Calculated properties

Task: estimate the GFN1-xTB (tight binding) result for tetragonal Al₄P₃As (P-4m2).
Answer: lowest q = 0 optical phonon frequency ν_opt (minus sign if imaginary) 75.57 cm-1

Task: estimate the DFT-PBEsol result for Sr2OIBr (Ima2) (+0.75% biaxial strain in the (100) plane).
Answer: lowest q = 0 optical phonon frequency ν_opt (minus sign if imaginary) 38.62 cm-1, ⟨ε∞⟩ 3.773 and direction-averaged n(0) 1.942

Task: estimate the DFT-r2SCAN result for orthorhombic V₂Fe (Fddd).
Answer: lowest q = 0 optical phonon frequency ν_opt (minus sign if imaginary) 101.3 cm-1

Task: estimate the PET-OMAD-S (machine-learned potential) result for orthorhombic CaGa₂Se₂Te₂ (Cccm).
Answer: lowest q = 0 optical phonon frequency ν_opt (minus sign if imaginary) 37.60 cm-1

Task: estimate the DFT-r2SCAN result for monoclinic Li₂Ga₂S₃Se (C2).
Answer: lowest q = 0 optical phonon frequency ν_opt (minus sign if imaginary) 99.39 cm-1

Q: What does DFT-PBEsol give for D019 WCo₃?
A: The lowest q = 0 optical phonon frequency ν_opt (minus sign if imaginary) is 111.0 cm-1.

Q: What does DFT (LDA) give for tetragonal Zr₂Sn (I4/mcm)?
A: The lowest q = 0 optical phonon frequency ν_opt (minus sign if imaginary) is 74.73 cm-1.

Task: estimate the PET-OMat-S (machine-learned potential) result for orthorhombic V₉Ti₂Re (Cmmm).
Answer: lowest q = 0 optical phonon frequency ν_opt (minus sign if imaginary) 122.9 cm-1